aqueous-phase [Ru(NH<sub>2</sub>OH)(OH)(H<sub>2</sub>O)<sub>4</sub>]+, octahedral, singlet, ligand bound by 1 amine N, protonated at O on N; ligand, in any protonation state: hydroxylamine; ωB97M-V/SMD//B3LYP-D4 with no outer waters; Ru–N(amine) Wiberg bond index: 0.47; Wiberg bond index (WBI) between Ru and the hydroxo ligand: 0.42; WBI_min(Ru–OH2): 0.23; max. WBI(Ru–OH2): 0.28